crystal & space group & system & functional & remark & result \\
\hline
Co$_{2}$Sn$_{3}$ & P$\bar{3}$m1, No. 164 & - & DFT-LDA & - & volume 16.9 Å³/atom \\
Mg$_{2}$O$_{8}$P$_{2}$Sr & R$\bar{3}$, No. 148 & - & r2SCAN meta-GGA & - & static dielectric constant 10.8 \\
BrCl$_{3}$PdRb$_{2}$ & Amm2, No. 38 & - & PET-MAD-S 1.6+D3(BJ) (machine-learned potential) & - & shear modulus (Hill average) 9.33 GPa; Young's modulus (Hill average) 22.93 GPa; highest zone-centre vibration of the computed cell 312.9 cm⁻¹; Poisson's ratio (Hill average) 0.229; longitudinal speed of sound in a polycrystal 2.791 km/s; transverse speed of sound in a polycrystal 1.654 km/s \\
Cd$_{2}$MgSe$_{3}$ & P$\bar{3}$m1, No. 164 & - & r2SCAN meta-GGA & without LO-TO splitting & highest zone-center phonon frequency 266 cm-1 \\
3R-MoSe$_{2}$ & - & uniaxially strained by +1.5% along [1$\bar{1}$00] & rVV10 & - & volume 21.5 Å³/atom \\
B$_{3}$V & R$\bar{3}$m, No. 166 & - & DFT (PBEsol) & - & formation energy -0.42 eV/atom \\
KLaGeF6 & P3 & - & r2SCAN meta-GGA & without LO-TO splitting & highest zone-center phonon frequency 454 cm-1 \\
CaMgS$_{2}$ & Cmcm, No. 63 & - & r2SCAN meta-GGA & - & mean electron effective mass 0.57 m_e \\
Br$_{2}$Cl$_{2}$Cs$_{2}$Zn & I4/mmm, No. 139 & - & HSE06 hybrid DFT & - & bulk modulus 14 GPa \\
Pb5C2Ge3 & Cm & - & r2SCAN+rVV10 & - & formation energy 0.79 eV/atom \\
ordered Cd$_{0.25}$Hg$_{0.25}$Zn$_{0.5}$Te & Cm, No. 8 & uniaxially strained by +2% along [100] & DFT (PBEsol) & - & energy relative to the unstrained cell 2.333 meV/atom; uniaxial stress, positive in tension 1.215 GPa \\
O$_{7}$Si$_{2}$SrTi & Cmcm, No. 63 & uniaxially strained by +0.75% along [001] & r2SCAN meta-GGA & - & energy relative to the unstrained cell 0.573 meV/atom; uniaxial stress, positive in tension 1.960 GPa \\